The (001) surface of Cs2KMn3F12 (C2/c) (ending in half a plane of K over Cs, from the bulk band edges) was studied in r²SCAN+U, where its IP equals 5.2 eV.
Within HSE06, the (210) surface of Na3OCl (Pm-3m) (ending in NaCl over Na2O, from the bulk band edges) is found to have an IP of 5.2 eV.
Within HSE06, the (110) face of Ga₂Ca₃Si₃O₁₂ (Ia3̄d, #230) (a half layer of O termination above Ga₂O₂, from the bulk band edges) is found to have an IP of 8.8 eV.
Within r²SCAN+rVV10, the (100) face of Al₂SbAs (P4̄m2, #115) (AlSb termination above AlAs, from the bulk band edges) is found to have an IP of 5.3 eV.